{"compound": "Mg4CdO5", "space_group": "I4/m", "method": "PBEsol", "lowest zone-center optical phonon frequency (negative if imaginary) [cm⁻¹]": 164.2, "ε∞ (isotropic average)": 3.757, "κl,avg (300 K) [W m⁻¹ K⁻¹]": 8.729, "κL (⊥ c, 300 K) [W m⁻¹ K⁻¹]": 8.321, "κL along the c axis at 300 K [W m⁻¹ K⁻¹]": 9.546, "direction-averaged lattice contribution to the thermal conductivity at 300 K with every element isotopically pure [W m⁻¹ K⁻¹]": 8.880}
{"compound": "trigonal Zn3Se2Te", "space_group": "P3m1", "method": "PET-OMat-S (machine-learned potential)", "Hill-averaged shear modulus GH [GPa]": 24.17, "Hill Young's modulus EH [GPa]": 62.39, "C11 [GPa]": 87.42, "C12 [GPa]": 32.74, "C13 [GPa]": 27.92, "C33 [GPa]": 94.66}
{"compound": "tetragonal Li3InAl2Se6", "space_group": "I-4", "method": "PBEsol", "electron effective mass [m_0]": 0.28}
{"compound": "rhombohedral Au3SbSeTe3", "space_group": "R3m", "method": "optB88-vdW", "N(E) within ~0.2 eV of EF [states/eV per atom]": 0.683}
{"compound": "monoclinic InGaSSe", "space_group": "Cm", "method": "r²SCAN+D4", "orientationally averaged effective hole mass (harmonic average) [m_0]": 0.370}
{"compound": "hexagonal WSi2", "space_group": "P6222", "system": "-0.5% uniaxial strain along [1-100]", "method": "r²SCAN+rVV10+SOC", "strain energy Es [meV atom⁻¹]": 0.442, "uniaxial stress σ (positive in tension) [GPa]": -2.147}
{"compound": "LiIn3", "space_group": "I4/mmm", "method": "HSE06", "formation energy [eV atom⁻¹]": -0.17}
{"compound": "orthorhombic RbKAu2SeS", "space_group": "Amm2", "method": "PBEsol+SOC", "orientationally averaged effective hole mass (harmonic average) [m_0]": 0.820}
{"compound": "rhombohedral InGaPSb", "space_group": "R3m", "system": "+1.2% uniaxial strain along [0001]", "method": "PBEsol", "lowest zone-center optical phonon frequency (negative if imaginary) [cm⁻¹]": 32.35}
{"compound": "AgCu2AsSe4", "space_group": "Pmn21", "method": "MACE-MPA-0 (machine-learned potential)", "Hill-averaged shear modulus GH [GPa]": 14.10, "Hill Young's modulus EH [GPa]": 38.60, "ν (Hill average)": 0.368, "longitudinal wave velocity of the polycrystalline aggregate [km s⁻¹]": 3.510, "isotropic aggregate VS [km s⁻¹]": 1.603, "Debye temperature derived from elastic moduli [K]": 187.3}
{"compound": "trigonal TlGeGaF6", "space_group": "P3", "method": "TASK", "remark": "doubtful", "orientationally averaged effective hole mass (harmonic average) [m_0]": 5.887}
{"compound": "tetragonal K5PS", "space_group": "P4/mmm", "method": "PBEsol", "lowest zone-center optical phonon frequency (negative if imaginary) [cm⁻¹]": 47.95}
{"compound": "rhombohedral Mg2Zn3STe4", "space_group": "R3m", "method": "HSE06", "theoretical band-gap energy [eV]": 1.61}
{"compound": "rhombohedral PbGe4SiN8", "space_group": "R3m", "method": "HSE06", "theoretical band-gap energy [eV]": 1.99}
{"compound": "CdZn8", "space_group": "I4/mmm", "method": "PBEsol", "lowest zone-center optical phonon frequency (negative if imaginary) [cm⁻¹]": 57.31}
{"compound": "NbW2Mo2C5", "space_group": "P3m1", "method": "MACE-MPA-0 (machine-learned potential)", "bulk modulus K [GPa]": 404}
{"compound": "FeZn2", "space_group": "Cmcm", "method": "SevenNet-0 (machine-learned potential)", "remark": "doubtful: it relaxed to a cell whose proportions differ from the given one's by over 8%", "bulk modulus K [GPa]": 104}
{"compound": "monoclinic TaNb3N4O4", "space_group": "Cm", "method": "PBEsol", "Hill-averaged shear modulus GH [GPa]": 66.58, "Hill Young's modulus EH [GPa]": 181.5, "ω_max(Γ) of the simulation cell [cm⁻¹]": 918.5, "alloy formation enthalpy from the C2/m parent compounds TaNO and NbNO [meV atom⁻¹]": 4.359, "ν (Hill average)": 0.363, "longitudinal wave velocity of the polycrystalline aggregate [km s⁻¹]": 7.183}
{"compound": "rhombohedral MgTiN2", "space_group": "R-3m", "system": "at 4.5 GPa", "method": "HSE06", "mean atomic volume [Å³ per atom]": 9.5}
{"compound": "rhombohedral CaTlSeCl", "space_group": "R3m", "method": "AFQMC", "atomisation energy per atom [eV atom⁻¹]": 3.776}
{"compound": "hexagonal CaAu3SnGe", "space_group": "P-6m2", "method": "HSE06", "remark": "without LO-TO splitting", "highest-frequency Γ mode without LO–TO splitting [cm⁻¹]": 168}
{"compound": "rhombohedral Al6Pb5", "space_group": "R-3c", "method": "PBEsol", "remark": "without LO-TO splitting", "highest-frequency Γ mode without LO–TO splitting [cm⁻¹]": 288}
{"compound": "tetragonal V2Ru3Zn", "space_group": "P4/mmm", "system": "-2.4% uniaxial strain along [001]", "method": "PBEsol", "N(E) within ~0.2 eV of EF [states/eV per atom]": 0.682, "strain energy Es [meV atom⁻¹]": 6.454, "uniaxial stress σ (positive in tension) [GPa]": -6.505}
{"compound": "cubic YGaF6", "space_group": "Fm-3m", "method": "r²SCAN", "lowest zone-center optical phonon frequency (negative if imaginary) [cm⁻¹]": -30.43}